Computed values

Q: What does r2SCAN+rVV10 shifted to the HSE06 gap give for C7H14BiNO2S2 (space group P21)?
A: The refractive index at 589 nm at 15° to the c axis is 1.92, the refractive index for 589 nm light polarised parallel to the b-axis is 1.96 and the index of refraction at 35° to the a-axis for a wavelength of 589 nm is 1.97.

Task: estimate the r2SCAN+rVV10 result for orthorhombic CsI<sub>3</sub> (space group #62).
Answer: ΔE(VB1–VB2) 0.00 eV

Q: What does r2SCAN meta-GGA give for cubic Ba<sub>4</sub>Mg<sub>6</sub>F<sub>19</sub> (space group #197)?
A: The ε′(633 nm) is 1.4 and the imaginary permittivity ε″ at 633 nm is 0.68.

Task: estimate the r2SCAN meta-GGA result for tetragonal Pd<sub>7</sub>InGa<sub>2</sub> (space group #139).
Answer: Pd–Ga nearest-neighbor distance 2.50 Å, Pd–In nearest-neighbor distance 2.82 Å and Pd–Pd nearest-neighbor distance 2.82 Å

Q: What does HSE06 hybrid DFT give for monoclinic ordered RbLiPS<sub>3</sub> (space group #12)?
A: The calculated E<sub>g</sub> (direct) is 3.67 eV and the calculated band gap with SOC is 3.49 eV.

Q: What does r2SCAN meta-GGA give for rhombohedral YAu<sub>4</sub>GaAl<sub>2</sub> (space group #166)?
A: The E<sub>f</sub> is -0.51 eV/atom.

Task: estimate the HSE06 hybrid DFT result for trigonal RaRe<sub>2</sub>O<sub>8</sub> (space group #164).
Answer: calculated E<sub>g</sub> (direct) 5.54 eV, calculated band gap with SOC 5.49 eV and calculated minimum direct band gap with spin-orbit coupling 5.51 eV

Task: estimate the r2SCAN meta-GGA result for NbIr4Al5 (space group P4/mmm).
Answer: E<sub>f</sub> -0.91 eV/atom

Task: estimate the r2SCAN meta-GGA result for CaZn (space group Pnma).
Answer: ε<sub>2</sub>^inter(0.5 eV) 74, ε<sub>2</sub>^inter(0.75 eV) 42, ε<sub>2</sub>^inter(1 eV) 29, ε<sub>2</sub>^inter(1.25 eV) 19, ε<sub>2</sub>^inter(1.5 eV) 13 and ε<sub>2</sub>^inter(2 eV) 7.4

Task: estimate the r2SCAN meta-GGA result for orthorhombic Y<sub>3</sub>Cu<sub>2</sub>In<sub>9</sub> (space group #71).
Answer: hyperbolic spectral bandwidth Δ(ħω) 0.00 eV and avg. Im ε<sub>inter</sub> for λ from 800 to 2500 nm 45

Task: estimate the r2SCAN meta-GGA result for monoclinic Li<sub>2</sub>Mg<sub>3</sub>PaSe<sub>6</sub> (space group #12).
Answer: Mg–Se nearest-neighbor distance 2.75 Å, Li–Se nearest-neighbor distance 2.81 Å and Pa–Se nearest-neighbor distance 2.84 Å

Q: What does r2SCAN+rVV10 give for the 155Gd Mössbauer parameters of orthorhombic CsGdHgS<sub>3</sub> (space group #63)?
A: The gadolinium isomer shift δ<sub>IS</sub> (rel. to source in SmPd<sub>3</sub> matrix) is 0.54 mm/s, the Gd quadrupole interaction eQV_zz is 3.06 mm/s, the zz component of the Gd electric-field-gradient tensor in its principal axis system is 6.95 ×10²¹ V/m² and the asymmetry parameter η of the Gd EFG tensor is 0.50.

Task: estimate the r2SCAN+rVV10 result for monoclinic RbTlTe<sub>5</sub> (space group #8).
Answer: effective mass of electrons 0.15 mₑ

Task: estimate the r2SCAN meta-GGA result for rhombohedral CoCu (space group #166).
Answer: mean Bader effective charge Q<sub>B</sub> of Co 0.01 e and mean Bader effective charge Q<sub>B</sub> of Cu -0.01 e

Q: What does r2SCAN meta-GGA give for tetragonal Ti<sub>2</sub>Ru<sub>5</sub>GeB<sub>2</sub> (space group #127)?
A: The average volume per atom is 12.4 Å³/atom.

Task: estimate the r2SCAN meta-GGA result for orthorhombic PdPt<sub>3</sub>Zn<sub>7</sub> (space group #63).
Answer: ε′(633 nm) -7.5 and imaginary permittivity ε″ at 633 nm 13